We ran r2SCAN on Rb2CmF6 (space group P-62m) and found that its sizes of spin moments (with spin-orbit coupling, Cm) is 5.37 μB and its net spin moment (with spin-orbit coupling) is 5.80 μB per formula unit. We ran r2SCAN on tetragonal ordered Hf₀.₅Ti₀.₅CoCuAl (space group P4̄m2) and found that its states at Fermi level with spin-orbit coupling is 0.35 per eV per atom and its cohesive energy with spin-orbit coupling is 4.77 eV/atom. When Ti$_4$ZnGeC$_2$ (space group P$\bar{6}$m2, hexagonal) is calculated with r2SCAN, the electrons per atom (filled shells, Ti 3d) is 2.9, the band centre from the Fermi level (filled shells, Ti 3d) is -2.32 eV, the electrons per atom (filled shells, Zn 3d) is 9.9, the band centre from the Fermi level (filled shells, Zn 3d) is -6.77 eV, the electrons per atom (filled shells, Ge 4s) is 1.5 and the band centre from the Fermi level (filled shells, Ge 4s) is -8.68 eV. We ran r2SCAN on CaIrGe (space group P4/nmm, tetragonal) and found that its nearest neighbours (Ir–Ge) is 2.51 Å and its nearest neighbours (Ca–Ir) is 3.06 Å. When Hf2ZnB2 (space group Cmmm) is calculated with r2SCAN, the plasma frequency is 3.98 eV, the rms Fermi velocity is 6.53 ×10⁵ m/s, the resistivity times mean free path is 20.9 ×10⁻¹⁶ Ω m², the lowest plasma frequency is 3.68 eV, the highest plasma frequency is 4.22 eV and the resistivity times mean free path along best axis is 19.0 ×10⁻¹⁶ Ω m². When Ba3RhAg (space group P21/m) is calculated with r2SCAN, the field gradient Vzz (Rh) is 3.23 ×10²¹ V/m², the field gradient's asymmetry (Rh) is 0.58, the field gradient Vzz (Ag) is 2.71 ×10²¹ V/m² and the field gradient's asymmetry (Ag) is 0.81. When YSc2Pd4Al (space group R-3m) is calculated with r2SCAN, the mean interband ε2 from 800 to 2500 nm is 43. When K$_2$SnBr$_4$ (space group P2$_1$2$_1$2, orthorhombic) is calculated with r2SCAN+rVV10, the shear modulus is 7.5 GPa, the Young's modulus is 19.4 GPa, the Poisson ratio is 0.29, the density is 3.54 g/cm³, the hydrostatic bulk modulus is 15.5 GPa and the universal anisotropy index is 0.61.